DFT results

compound & symmetry & system & functional & remark & result \\
\hline
glassy GeS2 & - & one CO2 molecule, at one cell's bottleneck, centred 2.53 Å from the nearest atom of the undisturbed glass, closest contact O to S 2.82 Å, at the transition state & r2SCAN+rVV10 & a learned potential made the glass & net Bader charge on the molecule -0.06 e; longest molecular bond length 1.172 Å; maximum atomic displacement of the glass 0.78 Å; strain energy E_strain of the host glass 0.28 eV \\
Si–Ge bond-breaking reaction in the etching of SiGe by aqueous HF2⁻ with NH4⁺, modeled by the SiH2(OH)-GeH3 cluster & - & 3 further explicit waters, etchant at 1 mol/L, its parts already together, associative path & r2SCAN-D4/SMD//B3LYP-D4 & this method missed its lab check & Gibbs free energy change from the separated reactants to the product complex at 25 °C -85.2 kJ/mol \\
1T-HfS2 & P-3m1 & Cd on Hf's site & HSE06 & not converged with the cell's size; a charge may not be stable & zero-phonon line energy E_ZPL for capture of an electron by the defect with charge -1 1.34 eV; Franck–Condon relaxation energy on electron trapping by the -1 charge state 0.34 eV; mean phonon energy of the q → q − 1 electron-capture transition with q = -1 24 meV; lower bound on the Huang–Rhys factor S for electron capture in charge state -1 14.0; classical NMP barrier (e⁻ capture, initial charge state -1) 0.75 eV; free-to-bound emission peak (radiative electron capture, initial q = -1) 1.00 eV \\
hydroxylated α-cristobalite SiO2(101) (4.9 OH/nm², single silanols) & - & etch step (*O)3Si(CH3) + CF3(g) → (*O)3Si(CH2•) + CHF3(g) (CF3• taking H), 1.63 nm² cell & transition-state theory on rev-vdW-DF2//r2SCAN+rVV10 & r2SCAN+rVV10 missed its lab check on barriers; a barrierless path may exist; semilocal DFT tends to lower or remove radicals' barriers & log₁₀ of the barrier-crossing rate (s⁻¹ per free site) from the gas phase at 25 °C and 1 Torr -0.6; log₁₀ of the barrier-crossing rate (s⁻¹ per free site) from the gas phase at 250 °C and 1 Torr 0.5; log₁₀ of the barrier-crossing rate (s⁻¹ per free site) from the gas phase at 600 °C and 1 Torr 1.3; log base 10 of the per-second reaction rate constant of the adsorbed species at 25 °C 6.6; log base 10 of the per-second reaction rate constant of the adsorbed species at 250 °C 8.7 \\
FeF3(01-12) at its fivefold site & - & reaction Fe(acac)2* + F* + Hacac(g) → Fe(acac)3* + HF(g) at a top Fe atom (originally bonded to 5 F), 1.33 nm² cell & HSE06-D3(BJ)//r2SCAN+rVV10 & not checked against measurements; a state may be metastable; crowded by its periodic images & ligand-uptake reaction energy 1.37 eV \\
adsorbate-free Si(111) 2×2 reconstruction with adatoms and rest atoms & - & etch step CCl4(g) → CCl3 (on 1 Si) + Cl (on 1 Si) (CCl4 breaking its C-Cl bond), 1.54 nm² cell & transition-state theory on rev-vdW-DF2//r2SCAN+rVV10 & not checked against measurements & log10 r (r in s⁻¹ per free site) from the gas phase at 1 Torr, 600 °C 4.4; log10 of the kinetic constant in s⁻¹ for the adsorbed molecule passing over the barrier at 25 °C 10.0; log10 of the kinetic constant in s⁻¹ for the adsorbed molecule passing over the barrier at 250 °C 11.1; log10 of the kinetic constant in s⁻¹ for the adsorbed molecule passing over the barrier at 600 °C 11.7 \\
bixbyite indium(III) oxide & - & Se atom occupying an O lattice site (SeO), net spin 1 μB at charge +3 and 0 μB at charge +2, in a metastable form at charge +3 & HISS & it has rearranged away from the named sites; one charge is never the lowest (negative U); the host also self-traps holes; such barriers missed their lab check, and real ones can be far lower & classical hole-capture energy barrier from the crossing of the configuration-coordinate curves, initial charge +2 0.07 eV; Marcus activation energy for hole capture by the defect in charge state +2 0.08 eV \\
ordered In0.5Al0.5P & P-4m2, #115 & interstitial Zn (Zn(i)) & DD-RSH-CAM & this charge state isn't settled & dNN(Zn–P) at q = +2 2.41 Å; dNN(Zn–P) at q = +1 2.43 Å; dNN(Zn–Al) at q = 0 2.55 Å \\
the gas-phase reaction Hf(NHMe)(OMe)3 → Hf(OMe)3 + NHMe & - & - & a collision-limit estimate on r2SCAN-D4//PBE0-D3(BJ) & not checked against measurements & upper bound on log10(k∞/s⁻¹) at 200 °C -21.6; upper bound on log10(k∞/s⁻¹) at 300 °C -14.4; upper bound on log10(k∞/s⁻¹) at 400 °C -9.3 \\
the gas-phase insertion ScCl3 + SiHCl → Sc(SiHCl2)Cl2 & - & - & ωB97M-V//ωB97X-D3(BJ) & this method missed its lab check on transition metals' reaction enthalpies; a species has a lower isomer; the bond is only partly broken in the product & enthalpy of reaction at 298 K -123.1 kJ/mol; Gibbs free energy of the products relative to the reactants at 100 °C and 1 bar -64.5 kJ/mol; Gibbs free energy of the products relative to the reactants at 200 °C and 1 bar -48.1 kJ/mol; Gibbs free energy of the products relative to the reactants at 300 °C and 1 bar -31.9 kJ/mol; Gibbs free energy of the products relative to the reactants at 400 °C and 1 bar -15.8 kJ/mol \\
a-InGaZnO (In:Ga:Zn = 1:1:2) & - & In atom (bonded to 5 O; 3.17 Å from the defect) at an O vacancy with one H 2.1 Å away (charge -1; as H on metal; the missing O was bonded to 2 Ga and 1 Zn; the metals nearest to the vacant site are Ga at 1.4 Å, Ga at 1.4 Å, Zn at 2.1 Å, In at 3.1 Å and Zn at 3.1 Å) & LAK on r2SCAN geometries & such values missed their lab check, which had only other elements; a learned potential made the glass; metals trap two of the electrons, and in HSE06 such forms are almost never as stable as charge +1; the sign means little, as η is near 1 & ¹¹⁵In NQCC (C_Q) -197 MHz \\
a-InGaZnO (In:Ga:Zn = 1:3:6) & - & H atom (neighbours Ga at 1.59 Å (which has 3 O), Ga at 2.09 Å (3 O); nearest O at 2.56 and 2.56 Å) at an O vacancy holding one H (charge 0; as H on metal; the missing O was bonded to 2 Ga and 2 Zn; nearest metals Ga at 1.8 Å, Ga at 2.1 Å, Zn at 2.5 Å, Zn at 2.9 Å and Zn at 2.9 Å) & LAK on r2SCAN geometries & a learned potential made the glass; this form is never the stable one in HSE06 & site-projected s spin magnetisation (PAW sphere) 0.006 electrons \\
Pt at the coincidence interface of Cu(111) with Si-terminated 3C-SiC(111) & - & one solute atom per 0.72 nm², matched at 13:9 surface cells, rotated by 13.9°, SiC strained by -1.4% and -1.4% & PBEsol & not checked against measurements; an idealized interface, with no sites tried inside the SiC & segregation energy at the most stable site, relative to a substitutional site in bulk Cu (negative = favorable segregation) -0.43 eV \\
amorphous InGaZnO4 of low density (4.75 g/cm³) & - & O atom (neighbours Zn at 1.89 Å (which has 4 O), In at 2.07 Å (5 O), In at 2.23 Å (5 O)), defect-free, quenched sample 6, 1 eV broadening, energy scale calibrated to ZnO's measured peak & r2SCAN with half a core hole & such values missed their lab check; a learned potential made the glass & O K-edge absorption threshold (taken at a cross-section of 0.25 Mb) 530.93 eV; O K-edge XAS intensity-weighted average energy (IWAE, 528–548 eV) 538.30 eV; position of the 1st of 3 absorption peaks at the O K edge 532.4 eV; hν at the 2nd of 3 O K-edge absorption maxima 534.2 eV; O K-edge XANES peak position (peak 3 of 3) 537.8 eV \\
the aqueous cleavage of the Y-O bond of Y(OH)2(H2O)-OY(OH)2(H2O) (a cluster model of Y2O3) by HF2⁻ & - & 3 further explicit waters, etchant at 1 mol/L, an alternative to the lowest path found, a path on which the metal first binds the new group & ωB97M-V/C-PCM//B3LYP-D4 & this method missed its lab check; the metal has fewer neighbors than in many solids, so may react far more easily than its film; the metal may hold too few waters; ωB97M-V's barriers on metals are below measured ones; forms with a further bridge, which can be much lower, were left out & Gibbs free energy barrier at 25 °C (largest rise from the reactants or any preceding minimum) 80.9 kJ/mol \\
AlN(10-10) fully covered with Al–NH2 and N–H groups (one adsorbate per top-layer Al or N) & - & band of the symmetric N-H stretch of hydrogen-bonded NH2 bonded to Al and Hf (one mode per cell) at the reacting site after the step N-H* + N-Hf(NH2)3* → (N)2Hf(NH2)2* + NH3 (earlier: HfCl4 binds at N-H and loses Cl as HCl, then NH3 replaces the grafted group's Cl with NH2, releasing HCl (three times)), 0.9 nm² cell & r2SCAN+rVV10 & not checked against measurements; the product may have lower forms & per-cell infrared absorption intensity for light polarized normal to the surface 0.1 km/mol \\
pristine Mo(110) & - & ordered monolayer of the carboxylic acid C12H22O2 (R-COOH → RCOO* + ½ H2, R = undec-10-enyl), 3.58 molecules per nm², 1 per cell & rev-vdW-DF2 & not checked against measurements & work function Φ of the uncoated substrate 4.86 eV \\
antiparallel bilayer of CdI2-type ZnBr2 on ZrSe2 sliding from AbC AcB to AbC BaC stacking & - & sites lettered from the bottom, anions in capitals, strained to a common lattice & HSE06-D3(BJ) on r2SCAN+rVV10 geometries & not checked against measurements & change in the electrostatic potential discontinuity, top-side minus bottom-side vacuum -50.4 mV; switchable P_2D (half the absolute change in vertical dipole per area) 0.223 pC/m \\
amorphous GeSe & - & reaction Ge-Se + H2O → Ge-OH + H-Se of one molecule with one Ge-Se bond, mean over 2 typical bonds & rev-vdW-DF2 on r2SCAN+rVV10 geometries & the same calculation in r2SCAN+rVV10 missed its lab check on reaction energies; a learned potential made the glass; many such bonds gave no path & energy change on reaction, starting from the free gas and the gas-free glass (negative when favoured) 0.92 eV \\
Y on Hf's site in amorphous Hf41Si11N48 & - & mean over sites & r²SCAN & not checked against measurements; a learned potential made the glass; sites were chosen for an easy hop of the host's atom & Eb(solute–V_Hf), neighbouring pair, positive for attraction 0.25 eV; barrier to jump into a neighbouring Hf vacancy 1.33 eV; activation energy of the vacancy hop relative to that of Hf itself (difference in barriers minus vacancy binding) -0.73 eV \\
amorphous In-Ga oxide (In:Ga = 1:2) & - & O atom (bonded to 1 In and 2 Ga at 1.85 to 2.13 Å) (the highest in coupling of 3 such), defect-free, quenched sample 8 & LAK on r2SCAN geometries & such values missed their lab check; a learned potential made the glass & C_Q (e²qQ/h) of ¹⁷O 5.56 MHz \\
reaction H2O* + F* → HF* + OH* on Al/Cu-terminated θ-CuAl2(101) & - & - & harmonic transition-state theory on rev-vdW-DF2 & this method missed its lab check on barriers & log10 of the reverse reaction rate per site in s⁻¹ at unit coverages and 300 °C 12.6 \\
alpha-aluminum oxide & - & N–Zr complex (NO–ZrAl), charge -1, spin 1/2, about C1 symmetry, nucleus: Al with 6 O at 1.84 to 2.00 Å, 3.47 Å from the atom with the most spin & HSE06 & the isotropic part lacks core polarization & aluminum-27 A-tensor principal value closest to zero 23.7 MHz; ²⁷Al principal hyperfine constant Aii (middle in magnitude) 24.1 MHz; aluminum-27 A-tensor principal value with the largest magnitude 28.0 MHz \\
elementary step SiH4* → SiH3* + H* on the Si-precovered (15.8 per nm²) Si-terminated PtSi(011) surface, axes b < a < c & - & 1.58 nm² cell & harmonic transition-state theory on RPBE//rev-vdW-DF2 & the search may have missed a lower arrangement of the layer & log10 of the fraction of gas-phase collisions with the surface that lead to reaction at 300 °C -8.8 \\
monoclinic gallium(III) oxide & - & Be–Sn complex (BeGa–SnGa), charge +1, spin 1/2, on the Ga site with 4 O at a mean 1.84 Å and the Ga site with 6 O at a mean 2.00 Å, about Cs symmetry, nucleus: Ga with 6 O at 1.94 to 2.09 Å, 4.18 Å from the atom with the most spin, mean of 2 alike & HSE06 & the isotropic part lacks core polarization & smallest-magnitude principal value of the ⁶⁹Ga hyperfine tensor -2.82 MHz; intermediate-magnitude principal value of the ⁶⁹Ga hyperfine tensor -3.41 MHz; ⁶⁹Ga A-tensor eigenvalue of largest magnitude -3.57 MHz \\
amorphous Ga-Zn mixed oxide with a molar Ga-to-Zn ratio of 1:5 & - & O atom (bonded to 1 Ga and 3 Zn; 2.96 Å from the defect) at an O vacancy with one H 2.1 Å away (charge -1; as H on metal; the missing O was bonded to 1 Ga and 2 Zn; the metals nearest to the vacant site are Ga at 1.4 Å, Zn at 1.7 Å, Zn at 1.7 Å, Zn at 2.9 Å and Ga at 3.2 Å) & r²SCAN & such values missed their lab check; a learned potential made the glass; metals trap two of the electrons, and in HSE06 such forms are almost never as stable as charge +1 & C_Q (e²qQ/h) of ¹⁷O 2.72 MHz; asymmetry ηQ of the quadrupole coupling tensor 0.51 \\
reactant complex of the gas-phase ligand exchange Mo(CH2CHCH2)Cp(CO)2 + AlI3 → MoCpI(CO)2 + Al(CH2CHCH2)I2 & - & singlet & PBE0-D3(BJ)//ωB97X-D3(BJ) & not checked against measurements & 298 K enthalpy referenced to the isolated reactants -90.5 kJ/mol \\
gas-phase ligand-exchange reaction InF3 + GeH4 → InHF2 + GeH3F & - & - & ωB97X-D3(BJ) & - & r(In–H) for the bond formed in the first product 1.68 Å; MBO of the newly formed In–H bond in product 1 0.96; Hirshfeld charge of In in the first product 0.80 e; Ge-F bond length in the second product (bond formed by the reaction) 1.75 Å; Mayer bond order of the second product's new germanium–fluorine bond 0.92; Ge Hirshfeld charge (product 2) 0.41 e \\
a-HfO2 on monolayer WSe2 & - & O atom (bonded to 1 H at 0.96 Å and 2 Hf at 2.13 Å; bonded to the added H; 1.6 Å into the amorphous HfO2 from the interface) at an O vacancy with added H (charge +3; 0.9 Å into the amorphous HfO2 from the interface) in a stack & r2SCAN ΔSCF on HSE06+D3(BJ) geometries & atoms' shifts narrowly missed their lab check; one small model of the interface; includes a wider rearrangement of the stack; an unsure alignment; atoms move off their sites; the passivant doesn't stay bonded at the defect & O 1s chemical shift from the average binding energy in the bulk-like region of the amorphous HfO2 in the absence of the defect 2.13 eV \\
GaAs & F-43m & Si on Ga's site at the Ga core of the Frank partial of vacancy type, Burgers vector 1/3⟨111⟩, line along ⟨110⟩, fault plane (111), lowest core structure found, one defect per 16.0 Å of line & HSE06 on r2SCAN geometries & the same calculation in r2SCAN missed its lab check in Si; includes the potential of a charged line, which depends on the cell & defect–dislocation interaction energy, attraction counted as positive, Fermi energy 0.1 eV above the valence band edge 0.56 eV; defect–dislocation interaction energy, attraction counted as positive, Fermi energy 1.22 eV above the valence band edge 1.18 eV \\
amorphous In-Ga-Zn oxide (In:Ga:Zn = 5:1:6) & - & O atom (bonded to 1 In and 3 Zn at 1.97 to 2.10 Å), defect-free, quenched sample 5 & r2SCAN with semicore states & such values missed their lab check; a learned potential made the glass & C_Q (e²qQ/h) of ¹⁷O -2.88 MHz \\
beryllium oxide & P63mc, #186 & (0001) surface plane, wurtzite structure, 21.9 Å slab, with a stepped cut in a cell of 5.39 × 5.39 Å at 60°, on one of the slab's two faces, for the O atom 0.70 Å below the outermost atom & r²SCAN & may depend on the slab's thickness & net Bader charge -1.71 e; minimum O-Be distance 1.527 Å \\